{"compound": "CsCl-type GaIr", "space_group": "Pm-3m, no. 221", "system": "Cu on the Ir site (Cu_Ir), 1 in 16", "method": "DFT-r2SCAN", "length of lattice vector a [Å]": 3.026, "average distance from the impurity site to the 8 nearest atoms [Å]": 2.575, "relative change in volume per atom [%]": -0.419}